* FeSi-type ruthenium monosilicide, Ru vacancy (VRu): HSE06 hybrid DFT transition level above valence band (0/-1) 0.01 eV, transition level below conduction band (0/-1) 0.75 eV, transition level above valence band (-1/-2) 0.04 eV, transition level below conduction band (-1/-2) 0.72 eV